Computed values

trigonal Mn2ZrS6 (P-3m1)
functional: r2SCAN+rVV10
mass per unit volume: 3.68 g/cm³
ΔE vs. competing phases: 59 meV per atom
cohesive energy of the solid: 4.58 eV per atom

Zn3In2Se6 (R3)
functional: r2SCAN+rVV10
mass per unit volume: 5.38 g/cm³
ΔE vs. competing phases: 18 meV per atom
cohesive energy of the solid: 3.15 eV per atom

tetragonal LiCoSn4 (I4/mcm)
functional: r2SCAN+rVV10
mass per unit volume: 7.56 g/cm³
ΔE vs. competing phases: 29 meV per atom
cohesive energy of the solid: 3.50 eV per atom
total DOS at the Fermi energy: 0.24 per eV per atom

Hg2SnS2Br2 (P21/c)
functional: r2SCAN+rVV10
mass per unit volume: 6.34 g/cm³
ΔE vs. competing phases: 8 meV per atom
cohesive energy of the solid: 2.51 eV per atom

rhombohedral Ba8La15WO32 (R-3m)
functional: DFT-HSE06
mass per unit volume: 5.75 g/cm³
ΔE vs. competing phases: 65 meV per atom

Al2SbP (P-4m2)
functional: DFT-r2SCAN
mass per unit volume: 3.48 g/cm³
ΔE vs. competing phases: 77 meV per atom
cohesive energy of the solid: 3.71 eV per atom

Cu16In7Al8SbSe16S16 (P1)
functional: r2SCANh
mass per unit volume: 4.77 g/cm³
ΔE vs. competing phases: 55 meV per atom

orthorhombic BiMg7Ta16O48 (Fmmm)
functional: DFT-HSE06
mass per unit volume: 8.01 g/cm³
ΔE vs. competing phases: 45 meV per atom

hexagonal HfCoSn (P-62c), without spin polarization
functional: DFT-r2SCAN
mass per unit volume: 11.55 g/cm³
cohesive energy of the solid: 5.14 eV per atom
total DOS at the Fermi energy: 0.459 per eV per atom

MgAl2Se2S2 (R-3m)
functional: DFT-r2SCAN
mass per unit volume: 3.09 g/cm³
ΔE vs. competing phases: -1 meV per atom
cohesive energy of the solid: 4.12 eV per atom

chalcopyrite MgSiAs2
functional: DFT-r2SCAN
mass per unit volume: 3.59 g/cm³
ΔE vs. competing phases: -21 meV per atom

tetragonal Mg8Zr (I4/mmm)
functional: r2SCAN+rVV10
mass per unit volume: 2.38 g/cm³
ΔE vs. competing phases: 50 meV per atom
cohesive energy of the solid: 2.23 eV per atom
total DOS at the Fermi energy: 0.54 per eV per atom

rhombohedral Ta7V6 (R-3m)
functional: DFT-PBEsol
mass per unit volume: 12.81 g/cm³
ΔE vs. competing phases: 41 meV per atom
total DOS at the Fermi energy: 1.23 per eV per atom

triclinic Ca4AlZr4Ge7O28 (P1)
functional: DFT-r2SCAN
mass per unit volume: 4.22 g/cm³
ΔE vs. competing phases: 54 meV per atom
cohesive energy of the solid: 5.91 eV per atom

trigonal Ca7Cu16MnS16 (P-3m1)
functional: DFT-r2SCAN
mass per unit volume: 4.59 g/cm³
ΔE vs. competing phases: 28 meV per atom
cohesive energy of the solid: 4.21 eV per atom

Ba3Ru2O9 (R-3c)
functional: DFT-r2SCAN
mass per unit volume: 6.26 g/cm³
ΔE vs. competing phases: -18 meV per atom
cohesive energy of the solid: 5.20 eV per atom
total DOS at the Fermi energy: 0.48 per eV per atom